Simulation summary

| formula | symmetry | case | functional | result | measured |
|---|---|---|---|---|---|
| AgInSeTe | R3m, #160 | - | MACE-MPA-0 (machine-learned potential) | lowest q = 0 optical phonon frequency ν_opt (minus sign if imaginary) 30.15 cm-1 | - |
| CO2 (carbon dioxide) | P42/mnm, #136 | at 0.5 GPa | PET-MAD-S 1.6+D3(BJ) (machine-learned potential) | lowest q = 0 optical phonon frequency ν_opt (minus sign if imaginary) 108.1 cm-1 | - |
| MgSe2Zr | P63/mmc, #194 | - | MACE-MPA-0+D3(BJ) (machine-learned potential) | lowest q = 0 optical phonon frequency ν_opt (minus sign if imaginary) 66.19 cm-1 | - |
| C2HfPb2V3 | P3m1, #156 | - | PET-OMAD-S (machine-learned potential) | lowest q = 0 optical phonon frequency ν_opt (minus sign if imaginary) 45.06 cm-1 | - |
| C22H15I2O6P | P1 | - | SevenNet-0+D3(BJ) (machine-learned potential) | lowest q = 0 optical phonon frequency ν_opt (minus sign if imaginary) 24.25 cm-1 | - |
| BiOSbSe2 | Cmc21, #36 | - | MACE-MPA-0+D3(BJ) (machine-learned potential) | lowest q = 0 optical phonon frequency ν_opt (minus sign if imaginary) -55.29 cm-1 | - |
| Cr3Ge2W3 | R32, #155 | - | MACE-MPA-0 (machine-learned potential) | lowest q = 0 optical phonon frequency ν_opt (minus sign if imaginary) 90.85 cm-1 | - |
| K2LaNb5O15 | P4/mbm, #127 | -3.6% biaxial strain parallel to (001) | r²SCAN | lowest q = 0 optical phonon frequency ν_opt (minus sign if imaginary) -268.7 cm-1; average ε∞ 5.434; isotropically averaged refractive index n(λ → ∞) 2.331; birefringence n∥ − n⊥ relative to the optic axis 0.080 | - |
| 2H-SiC | P63mc | started as wurtzite | r²SCAN | lowest q = 0 optical phonon frequency ν_opt (minus sign if imaginary) 270.7 cm-1; average ε∞ 6.587; isotropically averaged refractive index n(λ → ∞) 2.566; birefringence n∥ − n⊥ relative to the optic axis 0.066 | electronic permittivity 6.51 (2H, in the basal plane), refractive index 2.6686 (2H, at 500 nm); SiC (hexagonal (synthetic moissanite), P63mc): size of the birefringence 0.043 (single crystal, at 589 nm) |
| FePtNi3 | Cmcm | - | EAM (force field) | lowest q = 0 optical phonon frequency ν_opt (minus sign if imaginary) 90.78 cm-1 | - |
| FeGeNi6 | P4/mmm, #123 | - | MACE-MPA-0 (machine-learned potential) | lowest q = 0 optical phonon frequency ν_opt (minus sign if imaginary) 131.1 cm-1 | - |
| BiP3Y4 | Cmmm, #65 | - | PET-OMat-S (machine-learned potential) | lowest q = 0 optical phonon frequency ν_opt (minus sign if imaginary) 80.50 cm-1 | - |